Computed values

| Formula | Space group | Theory | Volume [Å³ per atom] |
|---|---|---|---|
| VTa3Se10 | Cm, #8 | PET-MAD-S 1.6 (machine-learned potential) | 29.5 |